First-principles data

Crystal  Symmetry  System  Functional  Remark  Result
gallium arsenide  -  Ga vacancy next to a N dopant on an As site, charge -2, spin 1/2, about C1 symmetry, nucleus: As with 3 Ga at 2.44 to 2.47 Å, with the most spin  DD-PBE0 on HSE06 geometries  -  eQV_zz/h at the ⁷⁵As nucleus 45.2 MHz; site spin magnetisation (Voronoi-cell integration) 0.266 electrons
alpha-quartz silica  P3221  As dopant on a Si site next to an As dopant on a Si site, charge +1, spin 1/2, about C1 symmetry, nucleus: As with 4 O at 1.71 to 2.00 Å, part of the defect and with the most spin  r2SCAN on HSE06 geometries  this charge is never the stable one  eQV_zz/h at the ⁷⁵As nucleus -98.7 MHz; site spin magnetisation (Voronoi-cell integration) 0.370 electrons
gallium nitride  -  N vacancy next to an As dopant on a N site, charge 0, spin 1/2, about Cs symmetry, nucleus: As with 4 Ga at 2.27 to 2.31 Å, part of the defect, 3.56 Å from the atom with the most spin  r2SCAN on HSE06 geometries  -  eQV_zz/h at the ⁷⁵As nucleus 47.6 MHz; site spin magnetisation (Voronoi-cell integration) -0.004 electrons
aluminum nitride  -  As dopant on an Al site, charge -1, spin 1/2, about Cs symmetry, nucleus: As with 2 N at 1.95 Å, part of the defect and with the most spin  DD-PBE0 on HSE06 geometries  this charge is never the stable one  eQV_zz/h at the ⁷⁵As nucleus -175 MHz; site spin magnetisation (Voronoi-cell integration) 0.470 electrons
beta-Ga2O3  C2/m  As on O's site, charge +2, spin 1/2, on the O site with 3 Ga at a mean 1.91 Å, about C1 symmetry, nucleus: As with 1 O at 1.83 Å and 2 Ga at 2.31 to 2.48 Å, part of the defect and with the most spin  hybrid DFT (HSE06)  this charge is never the stable one  eQV_zz/h at the ⁷⁵As nucleus -341 MHz; EFG asymmetry parameter η 0.58; site spin magnetisation (Voronoi-cell integration) 0.563 electrons; s contribution to the site's PAW-sphere spin magnetisation 0.009 electrons; p-orbital spin population in the atom's PAW sphere 0.335 electrons; d-projected spin magnetization within the atom's PAW sphere 0.004 electrons
diamond cubic Si  Fd-3m  As on Si's site next to Zn on Si's site, charge 0, spin 1/2, about Cs symmetry, nucleus: As with 3 Si at 2.39 Å and 1 Zn at 2.45 Å, part of the defect, 3.93 Å from the atom with the most spin  hybrid DFT (HSE06)  -  eQV_zz/h at the ⁷⁵As nucleus -106 MHz; EFG asymmetry parameter η 0.03; site spin magnetisation (Voronoi-cell integration) 0.004 electrons; s contribution to the site's PAW-sphere spin magnetisation -0.001 electrons; p-orbital spin population in the atom's PAW sphere 0.001 electrons; d-projected spin magnetization within the atom's PAW sphere 0.001 electrons
beta-silicon nitride  -  As dopant on a N site, charge -3, spin 1/2, on the N site with 3 Si at a mean 1.74 Å, about C1 symmetry, nucleus: As with 2 Si at 2.28 to 2.33 Å, part of the defect and with the most spin  DD-PBE0 on HSE06 geometries  this charge is never the stable one  eQV_zz/h at the ⁷⁵As nucleus -94.3 MHz; site spin magnetisation (Voronoi-cell integration) 0.245 electrons
4H-silicon carbide  -  N dopant on a C site next to an As dopant on a Si site, 4H polytype, charge +1, spin 1/2, on the hexagonal site of C and the quasi-cubic site of Si, about Cs symmetry, nucleus: As with 3 C at 1.92 Å, part of the defect and with the most spin  hybrid DFT (HSE06)  -  eQV_zz/h at the ⁷⁵As nucleus -24.9 MHz; EFG asymmetry parameter η 0.30; site spin magnetisation (Voronoi-cell integration) 0.388 electrons; s contribution to the site's PAW-sphere spin magnetisation 0.081 electrons; p-orbital spin population in the atom's PAW sphere 0.217 electrons; d-projected spin magnetization within the atom's PAW sphere -0.002 electrons
monoclinic zirconium dioxide  -  As dopant on a Zr site, charge 0, spin 1/2, about C1 symmetry, nucleus: As with 4 O at 1.78 to 2.15 Å, part of the defect and with the most spin  r2SCAN on HSE06 geometries  this charge is never the stable one  eQV_zz/h at the ⁷⁵As nucleus -82.7 MHz; site spin magnetisation (Voronoi-cell integration) 0.339 electrons
diamond (carbon)  -  substitutional As atom, charge 0, spin 1/2, about C3v symmetry, nucleus: As with 4 C at 1.77 to 1.79 Å, part of the defect and with the most spin  PBEsol on HSE06 geometries  the cell is far too small for this state  eQV_zz/h at the ⁷⁵As nucleus -19.0 MHz; site spin magnetisation (Voronoi-cell integration) 0.062 electrons
alpha-aluminum oxide  R-3c  As dopant on an Al site, charge +1, spin 1/2, about C3 symmetry, nucleus: As with 6 O at 1.93 to 2.00 Å, part of the defect and with the most spin  DD-PBE0 on HSE06 geometries  this charge is never the stable one  eQV_zz/h at the ⁷⁵As nucleus 8.84 MHz; site spin magnetisation (Voronoi-cell integration) 0.281 electrons